Compound & Space group & Method & Bulk modulus B [GPa] \\
\hline
RbIrSe2 & R3m & SevenNet-l3i5 (machine-learned potential) & 58 \\
orthorhombic MoNi$_5$ intermetallic & #65 & EAM (force field) & 162 \\
cubic Ni$_4$Al$_3$In$_5$ intermetallic & #215 & HSE06 & 100 \\
TiSn3S8 & R-3m & PET-MAD-S 1.6 (machine-learned potential) & 47 \\
rhombohedral CaMgTe$_2$ (calcium magnesium telluride) & #166 & PBEsol & 45 \\
tetragonal Ga$_7$As$_6$N & #119 & PET-MAD-S 1.6+D3(BJ) (machine-learned potential) & 77 \\
VGeBi & I4mm & PET-OMAD-S (machine-learned potential) & 89 \\
tetragonal SrBaTi$_2$N$_4$ (strontium barium titanium nitride) & #99 & PET-OMat-S (machine-learned potential) & 111 \\
trigonal Ti$_3$Se$_4$Te$_2$ & #156 & rVV10 & 35 \\
orthorhombic Ga$_2$AlPSb$_2$ & #44 & PBEsol & 61 \\
orthorhombic HgZn$_2$SeTe$_2$ & #44 & Stillinger-Weber (force field) & 56 \\
tetragonal LaPtGe$_3$ (lanthanum platinum germanide) & #107 & HSE06 & 107 \\